## Ga₇S₁₀ (R32), electrons
r2SCAN + SOC results
Seebeck coefficient at 300 K (doping 1e+18 per cm³): -596 μV/K
Seebeck coefficient at 300 K (doping 1e+19 per cm³): -399 μV/K
Seebeck coefficient at 300 K (doping 1e+20 per cm³): -210 μV/K
Seebeck coefficient at 300 K (doping 1e+21 per cm³): -51 μV/K

## AgAuS4 (P2/c), at 600 K
r2SCAN results
median free path (heat carriers): 21 nm
median speed (heat carriers): 1.7 km/s
median lifetime (heat carriers): 12 ps

## SrWON₂ (Pca2₁), at 300 K
r2SCAN results
lattice thermal conductivity within one 100 nm grain (a): 4.9 W/(m K)
lattice thermal conductivity within one 100 nm grain (b): 4.7 W/(m K)
lattice thermal conductivity within one 100 nm grain (c): 3.9 W/(m K)

## Li3PS4 (Pmn21)
r2SCAN results
remark: signs depend on the cell's orientation
piezoelectric stress coefficient (e15): 0.11 C/m²
piezoelectric stress coefficient (e24): 0.12 C/m²
piezoelectric stress coefficient (e31): 0.19 C/m²
piezoelectric stress coefficient (e32): 0.16 C/m²
piezoelectric stress coefficient (e33): -0.29 C/m²

## Dy₂Cr₂C₃ (C2/m)
r2SCAN results
volume: 13.4 Å³/atom

## LiGe (I4₁/a), holes
HSE06 + SOC results
highest power factor over relaxation time (300 K): 4.7 ×10¹⁰ W/(m K² s)
highest power factor over relaxation time (600 K): 19 ×10¹⁰ W/(m K² s)
highest power factor over relaxation time (900 K): 38 ×10¹⁰ W/(m K² s)

## CsCeS₂ (R3̄m)
r2SCAN+rVV10 results
net magnetic moment: 0.25 μB/atom

## HfTaN (P4/nmm)
r2SCAN results
phonon-limited resistivity at 300 K: 27.0 μΩ cm

## monoclinic Nb₆C₅
r2SCAN results
phonon energy below which half of the resistivity at 77 K lies: 22 meV

## Cu₂FeInS₄ (I4̄2m), at 300 K
r2SCAN results
lattice thermal conductivity: 10 W/(m K)
isotopically pure lattice thermal conductivity: 10 W/(m K)
lattice thermal conductivity in 100 nm grains: 3.9 W/(m K)
lattice thermal diffusivity: 5.4 mm²/s
isochoric heat capacity: 1.92 MJ/(m³ K)
heat capacity weighted anharmonic linewidth percent of frequency: 2.0

## Ba₃HfZr₂O₉ (P3̄m1), at 600 K
r2SCAN results
lattice thermal conductivity (a): 2.6 W/(m K)
lattice thermal conductivity (b): 2.6 W/(m K)
lattice thermal conductivity (c): 2.3 W/(m K)

## protoenstatite (magnesium metasilicate)
r2SCAN results
static dielectric constant: 6.6
observed: MgSiO3 (phase not stated): static permittivity = 6 (ceramic, at 1 MHz)

## PbVO₃Cl (Pnma)
r2SCAN and r2SCAN+rVV10 results
electronic permittivity: 5.21
ionic permittivity: 20.2
refractive index: 2.28
birefringence: 0.272
reflectance below the gap: 0.153
electronic polarisability: 13.0 Å³ per formula unit

## Cs2PdI2Cl4 (I4/mmm)
r2SCAN results
Frohlich coupling (hole): 4.4
Frohlich coupling (electron): 2.2

## MgZn7O8 (Cm), at 300 K
r2SCAN results
median free path (heat carriers): 160 nm
median speed (heat carriers): 2.7 km/s
median lifetime (heat carriers): 47 ps

## ZnInON (Pmc2₁)
r2SCAN results
mean longitudinal polar phonon: 61 meV

## Cu₂ZnIn₂S₅ (Cm)
r2SCAN + SOC results
remark: The undoped crystal's own electrons and holes change the coefficient by 10 μV/K or more up to 10¹⁹ per cm³ at 600 K and up to 10²⁰ at 900 K, and the second set's often at heavier doping and lower temperature too. Those values, of which some even have their sign reversed, hang on the gap, and on giving electrons and holes the same relaxation time. r2SCAN usually makes a gap too narrow. HSE06 gives these bands a gap of 1.17 eV
undoped Seebeck coefficient with scattering by density of states (300 K): -488 μV/K
undoped Seebeck coefficient with scattering by density of states (600 K): -244 μV/K
undoped Seebeck coefficient with scattering by density of states (900 K): -168 μV/K

## TlBSe3 (Cc)
r2SCAN results
remark: without LO-TO splitting
highest zone-center phonon frequency: 660 cm-1

## Zr₃Ni₄Bi₂Sb₂ (I4̄2m)
r2SCAN results
electronic permittivity: 19.2
ionic permittivity: 4.12
refractive index: 4.38
birefringence: 0.111
reflectance below the gap: 0.395
electronic polarisability: 46.7 Å³ per formula unit

## TiTa₃N₄ (Pm3̄m), Ta 4f core level, reference: tantalum, in space group 229
r2SCAN results
binding energy from the Fermi level: 23.94 eV
binding energy shift: 2.34 eV
initial state part of the shift: 2.50 eV
screening part of the shift: -0.16 eV

## Co2P2O7 (P-1)
PBEsol+U results
remark: without LO-TO splitting
highest zone-center phonon frequency: 1108 cm-1

## δ-strontium metasilicate
r2SCAN results
Frohlich coupling (hole): 9.3
Frohlich coupling (electron): 2.9

## Ag2Ga2Te3S (C2)
r2SCAN+rVV10 results
highest phonon frequency: 343 cm-1
highest longitudinal phonon frequency at gamma: 343 cm-1
mean phonon frequency: 134 cm-1
Debye temperature of the mean phonon frequency: 257 K
widest phonon gap: 60 cm-1
zero point energy: 24.9 meV/atom

## DyPt3B (P4mm), electrons
HSE06 results
Seebeck coefficient at 300 K (doping 1e+18 per cm³): 2 μV/K
Seebeck coefficient at 300 K (doping 1e+19 per cm³): 2 μV/K
Seebeck coefficient at 300 K (doping 1e+20 per cm³): 2 μV/K
Seebeck coefficient at 300 K (doping 1e+21 per cm³): -1 μV/K

## CuCoPtS₄ (Imma), holes
r2SCAN + SOC results
remark: The undoped crystal's own electrons and holes change the coefficient by 10 μV/K or more up to 10¹⁹ per cm³ at 600 K and up to 10²⁰ at 900 K, and the second set's often at heavier doping and lower temperature too. Those values, of which some even have their sign reversed, hang on the gap, and on giving electrons and holes the same relaxation time. r2SCAN usually makes a gap too narrow. HSE06 gives these bands a gap of 1.16 eV
Seebeck coefficient at 900 K (doping 1e+18 per cm³): -284 μV/K
Seebeck coefficient at 900 K (doping 1e+19 per cm³): -95 μV/K
Seebeck coefficient at 900 K (doping 1e+20 per cm³): 395 μV/K
Seebeck coefficient at 900 K (doping 1e+21 per cm³): 239 μV/K

## Ge₃Se₂S (C2/m)
r2SCAN + SOC results
remark: The undoped crystal's own electrons and holes change the coefficient by 10 μV/K or more up to 10¹⁸ per cm³ at 300 K, up to 10¹⁹ at 600 K and up to 10¹⁹ at 900 K, and the second set's often at heavier doping and lower temperature too. Those values hang on the gap, and on giving electrons and holes the same relaxation time. r2SCAN can close a real gap. HSE06 gives these bands a gap of 0.15 eV
undoped Seebeck coefficient with scattering by density of states (300 K): 82 μV/K
undoped Seebeck coefficient with scattering by density of states (600 K): 71 μV/K
undoped Seebeck coefficient with scattering by density of states (900 K): 62 μV/K

## CsSmMnSe3 (Cmcm), at 300 K
r2SCAN+rVV10 results
median speed (heat carriers along the worst direction): 1.1 km/s
median lifetime (heat carriers along the worst direction): 16 ps

## RuSi₂ (Cmce)
r2SCAN results
mean longitudinal polar phonon: 52 meV

## ZrW₂O₈ (zirconium tungstate) (C2/m), at 300 K
r2SCAN+rVV10 results
frequency below which heat is carried (50%): 46 cm-1
frequency below which heat is carried (90%): 171 cm-1

## tetragonal SrC2 (I4/mmm), holes
r2SCAN + SOC results
Seebeck coefficient at 300 K (doping 1e+18 per cm³): 701 μV/K
Seebeck coefficient at 300 K (doping 1e+19 per cm³): 503 μV/K
Seebeck coefficient at 300 K (doping 1e+20 per cm³): 307 μV/K
Seebeck coefficient at 300 K (doping 1e+21 per cm³): 132 μV/K

## Ba2CrTaO6 (Fm-3m)
r2SCAN+U results
rms displacement along one axis at 298 K (Ba): 0.067 Å
rms displacement along one axis at 298 K (Cr): 0.053 Å
rms displacement along one axis at 298 K (Ta): 0.049 Å
rms displacement along one axis at 298 K (O): 0.073 Å

## α-PbAlO(BO₃), at 600 K
r2SCAN results
lattice thermal conductivity (a): 2.1 W/(m K)
lattice thermal conductivity (b): 3.5 W/(m K)
lattice thermal conductivity (c): 2.5 W/(m K)